According to GGA-PBEsol, a Li<sub>Pd</sub> center (4-fold site) in Ba<sub>2</sub>YPd<sub>3</sub>Sb<sub>4</sub> (C222, No. 21) (1-in-9 replacement) has a substitution energy of -0.10 eV.